First-principles data

compound & system & functional & remark & adsorption energy (negative if bound) [eV] \\
\hline
ZrCl₄ on an amorphous SiO₂ surface with an Si-CH₃ density of 4.1 nm⁻² & 0.69 intact molecules per nm² & r2SCAN+rVV10 & not checked against measurements; one small patch, and a learned potential made the glass; at best metastable, as a reacted form is lower in r2SCAN+rVV10 & -0.94 \\
atomic S adsorbed on hydroxylated monoclinic HfO2(-111), with 2.3 terminal OH and 2.3 bridging OH per nm² & coverage 0.76 per nm² & r2SCAN+rVV10 & not checked against measurements; a bond of the surface opens & -2.26 \\
SiMeCl3 adsorbed on Si(100)-(2×1), with one Cl on each dimer atom & 0.85 intact molecules per nm² & r2SCAN+rVV10 & not checked against measurements & -0.30 \\
C₂F₆ adsorbed on the hydroxylated α-Al₂O₃ (0001) surface (15.3 bridging OH nm⁻²) & 0.73 intact molecules per nm² & ωB97M-V//r2SCAN+rVV10 & not checked against measurements & -0.29 \\